1. In-Ga-Zn oxide (amorphous, 3:2:1 metal atomic ratio), In atom (bonded to 6 O; 3.94 Å from the defect) at interstitial H (charge +1; as a hydroxyl; nearest metals Zn at 2.4 Å, In at 2.5 Å, Zn at 2.5 Å, Ga at 2.6 Å and Zn at 2.7 Å): LAK on r2SCAN geometries (remark: such values missed their lab check, which had only other elements; a learned potential made the glass) nuclear quadrupole interaction constant C_Q(¹¹⁵In) 246 MHz
2. In-Ga-Zn oxide (amorphous, 3:1:1 metal atomic ratio), In atom (bonded to 6 O; 3.68 Å from the defect) at an O vacancy (charge 0; the missing O was bonded to 2 In and 2 Zn; nearest metals Zn at 1.4 Å, Zn at 1.5 Å, In at 2.4 Å, In at 2.6 Å and Zn at 3.6 Å): r²SCAN (remark: such values missed their lab check, which had only other elements; a learned potential made the glass) nuclear quadrupole interaction constant C_Q(¹¹⁵In) 171 MHz, η$_{Q}$ 0.58
3. amorphous indium-gallium oxide (2:1 In:Ga), In atom (bonded to 5 O; 2.95 Å from the defect) at interstitial H (charge +1; as a hydroxyl; nearest metals Ga at 2.2 Å, Ga at 2.5 Å, In at 2.7 Å, In at 2.8 Å and Ga at 2.8 Å): r²SCAN (remark: such values missed their lab check, which had only other elements; a learned potential made the glass) nuclear quadrupole interaction constant C_Q(¹¹⁵In) -131 MHz, η$_{Q}$ 0.38
4. amorphous indium-gallium oxide (1:2 In:Ga), In atom (bonded to 5 O; to 6 O without the defect; 3.31 Å from the defect) at interstitial H (charge -1; as a hydroxyl; nearest metals Ga at 2.3 Å, Ga at 2.4 Å, Ga at 2.6 Å, Ga at 3.0 Å and In at 3.3 Å): LAK on r2SCAN geometries (remark: such values missed their lab check, which had only other elements; a learned potential made the glass; metals trap two of the electrons, and in HSE06 such forms are almost never as stable as charge +1) nuclear quadrupole interaction constant C_Q(¹¹⁵In) 327 MHz
5. amorphous indium-zinc oxide (5:1 In:Zn), In atom (bonded to 5 O; to 6 O without the defect; 3.55 Å from the defect) at an O vacancy (charge +2; the missing O was bonded to 3 In and 1 Zn; nearest metals In at 2.2 Å, In at 2.3 Å, Zn at 2.7 Å, In at 2.7 Å and In at 3.4 Å): HSE06 on r2SCAN geometries (remark: such values missed their lab check, which had only other elements; a learned potential made the glass; the sign means little, as η is near 1) nuclear quadrupole interaction constant C_Q(¹¹⁵In) -290 MHz
6. In-Ga-Zn oxide (amorphous, 2:1:3 metal atomic ratio), In atom (bonded to 6 O at 2.12 to 2.30 Å) (the lower in coupling of 2 such), sample 3, generated by quenching, no defect introduced: r²SCAN (remark: such values missed their lab check, which had only other elements; a learned potential made the glass) nuclear quadrupole interaction constant C_Q(¹¹⁵In) 168 MHz, η$_{Q}$ 0.50
7. amorphous In-Zn oxide (In:Zn = 2:1), In atom (bonded to 5 O; to 6 O without the defect; 2.60 Å from the defect) at an O vacancy (charge +2; the missing O was bonded to 3 In and 1 Zn; nearest metals Zn at 2.0 Å, In at 2.4 Å, In at 2.5 Å, In at 2.6 Å and In at 3.3 Å): r²SCAN (remark: such values missed their lab check, which had only other elements; a learned potential made the glass) nuclear quadrupole interaction constant C_Q(¹¹⁵In) 368 MHz, η$_{Q}$ 0.47
8. In-Ga-Zn oxide (amorphous, 2:3:1 metal atomic ratio), In atom (bonded to 5 O; 3.14 Å from the defect) at an O vacancy holding two H (charge 0; as two H on metals; the missing O was bonded to 2 In and 1 Ga; nearest metals Ga at 1.8 Å, In at 2.1 Å, In at 2.5 Å, Ga at 3.0 Å and Zn at 3.0 Å): LAK on r2SCAN geometries (remark: such values missed their lab check, which had only other elements; a learned potential made the glass) nuclear quadrupole interaction constant C_Q(¹¹⁵In) -224 MHz
9. In-Ga-Zn oxide (amorphous, 10:1:1 metal atomic ratio), In atom (bonded to 5 O; 2.89 Å from the defect) (the higher in coupling of 2 such) at interstitial H (charge -1; as H on metal; nearest metals In at 1.8 Å, Ga at 2.3 Å, In at 2.9 Å, In at 2.9 Å and In at 3.7 Å): r²SCAN (remark: such values missed their lab check, which had only other elements; a learned potential made the glass; usually not the lowest form at this charge; the sign means little, as η is near 1) nuclear quadrupole interaction constant C_Q(¹¹⁵In) -209 MHz, η$_{Q}$ 0.92
10. In-Ga-Zn oxide (amorphous, 1:2:1 metal atomic ratio), In atom (bonded to 6 O; to 7 O without the defect; 2.39 Å from the defect) at interstitial H (charge +1; as a hydroxyl; nearest metals Zn at 2.3 Å, In at 2.4 Å, Ga at 2.6 Å, In at 2.6 Å and Ga at 2.8 Å): HSE06 on r2SCAN geometries (remark: such values missed their lab check, which had only other elements; a learned potential made the glass) nuclear quadrupole interaction constant C_Q(¹¹⁵In) -120 MHz
11. amorphous In2O3, In atom (bonded to 5 O at 2.06 to 2.20 Å), defect-free, quenched sample 6: HSE06 on r2SCAN geometries (remark: such values missed their lab check, which had only other elements; a learned potential made the glass) nuclear quadrupole interaction constant C_Q(¹¹⁵In) 200 MHz
12. amorphous indium-gallium oxide (3:1 In:Ga), In atom (bonded to 5 O at 2.05 to 2.26 Å), sample 8, generated by quenching, no defect introduced: HSE06 on r2SCAN geometries (remark: such values missed their lab check, which had only other elements; a learned potential made the glass) nuclear quadrupole interaction constant C_Q(¹¹⁵In) -121 MHz
13. In-Ga-Zn oxide (amorphous, 5:1:3 metal atomic ratio), In atom (bonded to 5 O; 2.94 Å from the defect) at interstitial H (charge +1; as a hydroxyl; nearest metals In at 2.5 Å, Ga at 2.5 Å, Zn at 2.9 Å, In at 2.9 Å and In at 3.1 Å): r²SCAN (remark: such values missed their lab check, which had only other elements; a learned potential made the glass; includes a lasting rearrangement of the glass) nuclear quadrupole interaction constant C_Q(¹¹⁵In) -296 MHz, η$_{Q}$ 0.34
14. amorphous In-Zn oxide (In:Zn = 1:2), In atom (bonded to 5 O; to 4 O without the defect; 3.22 Å from the defect) at an O vacancy (charge +2; the missing O was bonded to 1 In and 3 Zn; nearest metals Zn at 1.6 Å, Zn at 2.2 Å, Zn at 2.2 Å, In at 3.2 Å and In at 3.3 Å): r²SCAN (remark: such values missed their lab check, which had only other elements; a learned potential made the glass; includes a lasting rearrangement of the glass) nuclear quadrupole interaction constant C_Q(¹¹⁵In) 188 MHz, η$_{Q}$ 0.38
15. amorphous indium-gallium oxide (1:1 In:Ga), In atom (bonded to 6 O at 2.11 to 2.28 Å), sample 7, generated by quenching, no defect introduced: HSE06 on r2SCAN geometries (remark: such values missed their lab check, which had only other elements; a learned potential made the glass) nuclear quadrupole interaction constant C_Q(¹¹⁵In) 118 MHz
16. amorphous In-Ga-Zn oxide (In:Ga:Zn = 4:1:1), In atom (bonded to 6 O at 2.04 to 2.38 Å), defect-free, quenched sample 6: r²SCAN (remark: such values missed their lab check, which had only other elements; a learned potential made the glass) nuclear quadrupole interaction constant C_Q(¹¹⁵In) -353 MHz, η$_{Q}$ 0.16
17. amorphous indium-gallium oxide (1:5 In:Ga), In atom (bonded to 6 O; 3.92 Å from the defect) at an O vacancy (charge +2; the missing O was bonded to 3 Ga; nearest metals Ga at 2.1 Å, Ga at 2.3 Å, Ga at 2.7 Å, Ga at 2.7 Å and Ga at 3.8 Å): LAK on r2SCAN geometries (remark: such values missed their lab check, which had only other elements; a learned potential made the glass) nuclear quadrupole interaction constant C_Q(¹¹⁵In) -205 MHz
18. In-Ga-Zn oxide (amorphous, 1:4:1 metal atomic ratio), In atom (bonded to 6 O; 2.91 Å from the defect) at interstitial H (charge -1; as H on metal; nearest metals Ga at 1.5 Å, Ga at 2.6 Å, Ga at 2.6 Å, In at 2.9 Å and Zn at 3.2 Å): r²SCAN (remark: such values missed their lab check, which had only other elements; a learned potential made the glass; usually not the lowest form at this charge; includes a lasting rearrangement of the glass) nuclear quadrupole interaction constant C_Q(¹¹⁵In) -132 MHz, η$_{Q}$ 0.84
19. In-Ga-Zn oxide (amorphous, 5:1:6 metal atomic ratio), In atom (bonded to 5 O; 2.56 Å from the defect) at interstitial H (charge +1; as a hydroxyl; nearest metals In at 2.5 Å, In at 2.6 Å, In at 2.7 Å, Ga at 2.7 Å and Zn at 3.0 Å): HSE06 on r2SCAN geometries (remark: such values missed their lab check, which had only other elements; a learned potential made the glass) nuclear quadrupole interaction constant C_Q(¹¹⁵In) 178 MHz
20. amorphous indium-zinc oxide (1:3 In:Zn), In atom (with a share of the trapped electrons; neighbours O at 2.10, 2.13, 2.26, 2.36 and 2.36 Å; nearest metal Zn at 3.00 Å; 2.18 Å from the defect) at an O vacancy (charge 0; the missing O was bonded to 2 In and 2 Zn; nearest metals Zn at 1.8 Å, In at 2.2 Å, In at 2.2 Å, Zn at 2.4 Å and Zn at 3.1 Å): LAK on r2SCAN geometries (remark: such values missed their lab check, which had only other elements; a learned potential made the glass; it may ionize in a larger cell) nuclear quadrupole interaction constant C_Q(¹¹⁵In) -289 MHz, η$_{Q}$ 0.55
21. a-InGaZnO$_{4}$ model prepared by cooling at 3 K/ps, In atom (bonded to 5 O; to 4 O without the defect; 3.42 Å from the defect) at an O vacancy (charge +2; the missing O was bonded to 2 Ga and 2 Zn; nearest metals Ga at 2.1 Å, Zn at 2.2 Å, Zn at 2.3 Å, Ga at 2.4 Å and In at 3.4 Å): LAK on r2SCAN geometries (remark: such values missed their lab check, which had only other elements; a learned potential made the glass) nuclear quadrupole interaction constant C_Q(¹¹⁵In) -249 MHz
22. amorphous In-Zn oxide (In:Zn = 1:1), In atom (bonded to 4 O and 1 H; to 5 O without the defect; 1.83 Å from the defect) at an O vacancy holding one H (charge +1; as H on metal; the missing O was bonded to 1 In and 3 Zn; nearest metals In at 1.8 Å, Zn at 2.1 Å, Zn at 2.3 Å, Zn at 3.1 Å and Zn at 3.3 Å): HSE06 on r2SCAN geometries (remark: such values missed their lab check, which had only other elements; a learned potential made the glass; includes a lasting rearrangement of the glass) nuclear quadrupole interaction constant C_Q(¹¹⁵In) 139 MHz
23. In-Ga-Zn oxide (amorphous, 2:1:2 metal atomic ratio), In atom (bonded to 5 O; 2.73 Å from the defect) at interstitial H (charge +1; as a hydroxyl; nearest metals In at 2.5 Å, In at 2.5 Å, In at 2.7 Å, Zn at 3.0 Å and In at 3.3 Å): r²SCAN (remark: such values missed their lab check, which had only other elements; a learned potential made the glass) nuclear quadrupole interaction constant C_Q(¹¹⁵In) 195 MHz, η$_{Q}$ 0.83
24. amorphous indium-zinc oxide (1:5 In:Zn), In atom (bonded to 6 O; to 5 O without the defect; 3.92 Å from the defect) at interstitial H (charge -1; as H on metal; nearest metals Zn at 1.6 Å, Zn at 1.7 Å, Zn at 2.4 Å, Zn at 2.5 Å and In at 3.1 Å): r²SCAN (remark: such values missed their lab check, which had only other elements; a learned potential made the glass; usually not the lowest form at this charge) nuclear quadrupole interaction constant C_Q(¹¹⁵In) -119 MHz, η$_{Q}$ 0.58